| compound | symmetry | method | result |
|---|---|---|---|
| ordered Y₂Ga₀.₅Al₀.₅ | C2/c | DFT (r2SCAN) | magnetic moment at the Al site -0.05 Bohr magnetons |
| CoSb₂F₈ | C2/m | r²SCAN+U+rVV10 | magnetic moment at the Co site 2.62 Bohr magnetons |
| Mg-Co-Ga compound Mg₆CoGa₂ | Imm2 | DFT (r2SCAN) | magnetic moment at the Co site 1.40 Bohr magnetons |
| NiMnSbO₆ | P3̄1c | r²SCAN+U | magnetic moment at the Ni site 1.79 Bohr magnetons; magnetic moment at the Mn site -2.55 Bohr magnetons; magnetic moment at the O site 0.18 Bohr magnetons |
| Ce-Hg compound CeHg₂ | P6/mmm | DFT (r2SCAN) | magnetic moment at the Ce site 1.24 Bohr magnetons |
| magnesium nickel rhodium boride (MgNiRh₂B) | P4/mmm | DFT (r2SCAN) | magnetic moment at the Ni site 0.50 Bohr magnetons; magnetic moment at the Rh site 0.22 Bohr magnetons; magnetic moment at the B site -0.03 Bohr magnetons |
| Na14Mn2O9 | P-3 | r²SCAN+U | magnetic moment at the Mn site 4.01 Bohr magnetons |
| zinc chromium fluoride (ZnCrF₆) | R3̄ | r²SCAN+U | magnetic moment at the Cr site 1.65 Bohr magnetons |
| Cr-Ir compound Cr₅Ir | P4/mmm | DFT (r2SCAN) | magnetic moment at the Ir site 0.15 Bohr magnetons |
| K2AmF7 | C2/c | DFT (r2SCAN) | magnetic moment at the Am site 3.70 Bohr magnetons |
| manganese nickel germanide (MnNi₁₄Ge) | P4/mmm | DFT (r2SCAN) | magnetic moment at the Mn site 3.54 Bohr magnetons |
| Rb2CmF6 | P-62m | DFT (r2SCAN) | Cm magnetic moment 5.62 Bohr magnetons |
| manganese iron gallium oxide (MnFeGaO₄) | Imma | r²SCAN+U | magnetic moment at the Mn site 3.99 Bohr magnetons; magnetic moment at the Fe site -3.99 Bohr magnetons |
| Eu₆SbO₁₂ | R3̄ | DFT (r2SCAN) | magnetic moment at the Eu site 5.89 Bohr magnetons |
| Nb-Ni-Ga compound Nb₆NiGa | Pm3̄ | DFT (r2SCAN) | magnetic moment at the Nb site 0.13 Bohr magnetons; magnetic moment at the Ni site 0.50 Bohr magnetons |
| barium gallium uranium chloride (BaGa₂UCl₈) | Pmmm | r²SCAN+rVV10 | magnetic moment at the U site 1.91 Bohr magnetons |